Within GGA-PBEsol, the band of the rock of CH3 bonded to N (mixed with the antisymmetric N-C stretch of CH3 bonded to N; the 4th highest in wavenumber of 4 such; one mode per cell) at the reacting site before the step O-H* + O-SiMe2(NMe2)* → (O)2SiMe2* + HNMe2 (earlier: SiMe2(NMe2)2 binds at O-H and loses NMe2 as HNMe2) on amorphous SiO2 with 4.1 OH/nm² (1.5 nm² cell) (remark: not checked against measurements; one small patch, and a learned potential made the glass; rough, from few k-points) is found to have an infrared intensity (per cell, summed over both in-plane directions) of 20 km/mol. Within GGA-PBEsol, the band of the symmetric Si-H stretch of SiH3 bonded to Sn (one mode per cell) at the reacting site after the step SiH4(g) → SiH3* + H* (at the two atoms of one dimer (bare Si and bare Sn)) on silicon (001) (clean, 2x1 reconstruction) (2.4 nm² cell) (remark: not checked against measurements; the product may have lower forms) is found to have an infrared intensity (per cell, field normal to the surface) of 13 km/mol. Within GGA-PBEsol, the band of the symmetric N-H stretch of NH2 bonded to Si (2 modes per cell) at the reacting site after the step N-MoF5* + NH3 → N-MoF4(NH2)* + HF (earlier: MoF6 binds at N-H and loses F as HF; one surface proton had also moved) on (0001) face of beta-Si3N4 carrying 6.0 NH2 sites and 6.0 NH sites per nm² (1.5 nm² cell) (remark: not checked against measurements; the product may have lower forms) is found to have an infrared intensity (per cell, field normal to the surface) of 1.4 km/mol. The band of the skeletal bend at Hf bonded to three N and O (mixed with the motion of the slab's own bonds; Hf-O stretch of O bonded to Ge and Hf; one mode per cell) at the reacting site after the step O-H* + Hf(NEtMe)4 → O-Hf(NEtMe)3* + HNEtMe on OH/H-terminated Ge(100)-(2×1) (one of each per dimer, all OH on the same side of the dimer row) (1.3 nm² cell) was studied in rev-vdW-DF2 (remark: not checked against measurements; the product may have lower forms), where its infrared intensity (per cell, field normal to the surface) equals 1.9 km/mol. Within rev-vdW-DF2, the band of the Mo-O stretch of O bonded to Al and Mo (one mode per cell) at the reacting site before the step O-H* + O-MoF5* → (O)2MoF4* + HF (earlier: MoF6 binds at O-H and loses F as HF) on (0001)-oriented α-Al2O3 with a hydroxylated surface (15.3 bridging OH sites/nm²) (1.4 nm² cell) (remark: not checked against measurements) is found to have an infrared intensity (per cell, field normal to the surface) of 41 km/mol.